| formula | symmetry | functional | result |
|---|---|---|---|
| Cd5HgS3Te3 | Pm | Stillinger-Weber (force field) | bulk elastic modulus 50 GPa |
| Pd1 Zn1 | R-3m | DFT-LDA | average DOS within approximately ±0.4 eV of the Fermi level 0.376 states/eV per atom |